Calculated properties

HSEsol gives a (010) slab of GaAl4P4As in #8 (film thickness 7.8 Å) a computed VBM–CBM gap of 1.95 eV.
HSE06 gives the (101) surface of SrB2C2 in I4/mcm (8.9 Å film) a mean nearest-neighbour (NN) spacing of 1.732 Å, a slab thickness between the outermost nuclei of 7.255 Å and a closest atom–atom distance of 1.388 Å.